1. Sc7TaW12O48 in P1: DFT (r2SCAN) formation enthalpy -2.73 eV atom⁻¹
2. Sb$_2$SiS$_4$ in R$\bar{3}$m: HSE06+D3 calculated minimum direct band gap 0.42 eV, calculated E$_g$ (with SOC) 0.36 eV, ρ$_{calc}$ 4.49 g/cc, ΔE vs. competing phases 331 meV atom⁻¹
3. CsTeSe$_3$ in P2$_1$/c: DFT (r2SCAN) formation enthalpy -0.56 eV atom⁻¹
4. MoCu$_2$O$_4$ in P$\bar{1}$, nonmagnetic calculation: DFT (r2SCAN) formation enthalpy -1.38 eV atom⁻¹
5. PbLa$_4$Sb$_2$ in I$\bar{4}$2d, (103) slab: r²SCAN+rVV10 surface energy γ 1.00 J m-2
6. AlGa$_{11}$Si$_{36}$C$_{36}$N$_{12}$ in Cm: DFT (r2SCAN) magnetization M 0.00 Bohr magnetons per atom
7. AlGaNiO$_4$ in Imma: DFT (r2SCAN) ρ$_{calc}$ 5.40 g/cc, ΔE vs. competing phases -11 meV atom⁻¹, cohesive energy (E$_{coh}$) 5.49 eV atom⁻¹
8. Sc3AlO6 in R-3: G₀W₀@r²SCAN quasi-particle gap from single-shot GW 7.27 eV
9. T2-Al$_2$MgC$_2$: DFT (r2SCAN) ρ$_{calc}$ 2.98 g/cc, ΔE vs. competing phases -35 meV atom⁻¹, cohesive energy (E$_{coh}$) 5.01 eV atom⁻¹
10. TiCa$_4$N$_4$ in P$\bar{1}$: DFT (r2SCAN) shear modulus 48 GPa, E 125 GPa
11. Al$_2$Pt$_2$Y in I4/mmm, species: O2: DFT (r2SCAN) −ΔE$_{rxn}$ for O$_2$ uptake 10.90 eV per molecule, first-step O$_2$ uptake by mass 2.7 %
12. Al$_2$SiSe in I$\bar{4}$2d, (211) slab: DFT (r2SCAN) surface energy γ 0.85 J m-2
13. LiCa$_7$O$_{16}$ in P1: r²SCAN0 formation enthalpy -1.94 eV atom⁻¹
14. Pd$_5$ScTe in P4/mmm: DFT (r2SCAN) ρ$_{calc}$ 9.58 g/cc, ΔE vs. competing phases 17 meV atom⁻¹, cohesive energy (E$_{coh}$) 4.47 eV atom⁻¹, DOS(E$_F$) 0.47 per eV per atom
15. Zr$_{48}$Si$_{15}$As in P1: DFT (r2SCAN) cell volume per atom 20.7 Å³ per atom
16. YbMgAu in Pnma: DFT (r2SCAN) equilibrium crystal shape (ECS) elongation 1.02, flatness of the crystal's equilibrium form 1.01, Wulff area fraction of the main facet family 30 %, weighted surface energy of the Wulff shape 0.921 J m-2, E$_{form}$ (5 nm NP) -0.567 eV atom⁻¹, particle sphericity from the Wulff construction 0.95